r2SCAN with half a core hole predicts that a random O atom in amorphous ternary oxide containing indium and zinc in a mole ratio of 1 to 2 (defect-free) (remark: such values missed their lab check; a learned potential made the glass) has an O K-edge NEXAFS centroid variability between sites (1 SD, n = 56) of 0.26 eV, a site-averaged O K-edge NEXAFS centroid for the 4 atoms with a first coordination shell of 2 In and 1 Zn (528–548 eV window, 1 eV broadening, calibrated to the experimental peak position of ZnO) of 538.26 eV, a site-averaged O K-edge NEXAFS centroid for the 17 atoms with a first coordination shell of 2 In and 2 Zn (528–548 eV window, 1 eV broadening, calibrated to the experimental peak position of ZnO) of 538.62 eV, a site-averaged O K-edge NEXAFS centroid for the 6 atoms with a first coordination shell of 3 In and 1 Zn (528–548 eV window, 1 eV broadening, calibrated to the experimental peak position of ZnO) of 538.52 eV, a site-averaged O K-edge NEXAFS centroid for the 19 atoms with a first coordination shell of 1 In and 3 Zn (528–548 eV window, 1 eV broadening, calibrated to the experimental peak position of ZnO) of 538.57 eV and a 3-site mean of the normalised first moment M1/M0 of the O K-edge XAS for absorbers bonded to 4 Zn (528–548 eV integration window, 1 eV broadening, calibrated against the measured ZnO peak) of 538.80 eV.